Calculated properties

Q: What does r2SCAN meta-GGA give for Sr₂NiNpS₅ (space group Cmc2₁)?
A: The hole effective mass along [100] is 0.41 m₀, the hole effective mass along c is 2.1 m₀ and the hole effective mass along the b axis is 33 m₀.

Q: What does HSE06 hybrid DFT give for TlCd₂InF₈ (space group P2/m)?
A: The computed VBM–CBM gap is 3.30 eV.

Q: What does r2SCAN+U give for Fe₉Al₁₅O₃₂ (space group C2)?
A: The mean Bader charge on iron atoms is 1.48 e, the mean Bader charge on aluminum atoms is 2.58 e and the mean Bader charge on oxygen atoms is -1.63 e.

Q: What does r2SCAN+rVV10 give for Cs₂TlI₃ (space group Immm)?
A: The heat of formation is -1.39 eV per atom.